With ωB97X-D3(BJ), we obtain for the gas-phase protonolysis TS for RuF₅ + CH₃CH(CH₃)OH → Ru(CH₃CH(CH₃)O)F₄ + HF (quartet state) a Ru-F distance (breaking bond) of 2.12 Å, a Ru-F Mayer bond order (breaking bond) of 0.43, a H-O distance (breaking bond) of 1.41 Å, a H-O Mayer bond order (breaking bond) of 0.25, a Ru-O distance (forming bond) of 1.92 Å and a Ru-O Mayer bond order (forming bond) of 0.78.